Formula  Case  Functional  Remark  Si 2p3/2 core-level binding energy (CLBE, from the surface's pre-adsorption vacuum level, aligned to one measured peak) [eV]  Silicon 2p3/2 core-electron binding energy shift (ΔCEBE) from the same level in the substrate [eV]
beta-Si3N4 (0001) (clean surface)  surface Si atom (bonded to 3 N, and to O of the adsorbate; 0.3 Å below the adsorbate-free surface's top heavy atom) beside intact adsorbed AlMe2(OiPr), adsorbate coverage of 0.67 per nm²  PBEsol ΔSCF on r2SCAN+rVV10 geometries  its lab check passed, but had no case like this; the surface is metastable, as it has a lower form; at best metastable, as a reacted form is lower  107.85  1.12